Calculated properties

We ran r²SCANh on Cu2SiSe3 in Cc (remark: without LO-TO splitting) and found that its highest-frequency Γ mode without LO–TO splitting is 445 1/cm. We ran r²SCAN on SrTe3O8 in P4_2/m, tetragonal (remark: without LO-TO splitting) and found that its highest-frequency Γ mode without LO–TO splitting is 733 1/cm. When MoB2O6 in C2, monoclinic is calculated with HSE06 (remark: without LO-TO splitting), the highest-frequency Γ mode without LO–TO splitting is 1480 1/cm. We ran PBE0 on Sr8Zr3TiGe4O24 in Pm-3m (remark: without LO-TO splitting) and found that its highest-frequency Γ mode without LO–TO splitting is 866 1/cm. We ran r²SCAN on Ba3HfTi2O9 in P-3m1 (remark: without LO-TO splitting) and found that its highest-frequency Γ mode without LO–TO splitting is 778 1/cm. We ran HSE06 on N-niobium(V) oxide (remark: without LO-TO splitting) and found that its highest-frequency Γ mode without LO–TO splitting is 1045 1/cm. As measured, Nb2O5 (H, P2/m) has a highest zone-centre phonon of 995 cm⁻¹ (298 K). When triclinic ferric vanadate in P-1, triclinic is calculated with r²SCAN+U (remark: without LO-TO splitting), the highest-frequency Γ mode without LO–TO splitting is 1007 1/cm. When Zr2TiO6 in Pbcn, orthorhombic is calculated with r²SCAN (remark: without LO-TO splitting), the highest-frequency Γ mode without LO–TO splitting is 843 1/cm. We ran r²SCAN on LiGaAl2O5 in Ima2, orthorhombic (remark: without LO-TO splitting) and found that its highest-frequency Γ mode without LO–TO splitting is 890 1/cm. When iron(III) niobate in C2/m, monoclinic is calculated with r²SCAN+U (remark: without LO-TO splitting), the highest-frequency Γ mode without LO–TO splitting is 874 1/cm. Experimentally, FeNbO4 (monoclinic, P2/c) has a highest zone-centre phonon of 818 cm⁻¹ (Ag, highest Raman-active mode, Raman spectroscopy). When SrGdTiVO6 in P2_1, monoclinic is calculated with r²SCAN+U (remark: without LO-TO splitting), the highest-frequency Γ mode without LO–TO splitting is 759 1/cm. When Ca8Cr3RhV4O24 in P-1, triclinic is calculated with r²SCAN+U (remark: without LO-TO splitting), the highest-frequency Γ mode without LO–TO splitting is 771 1/cm.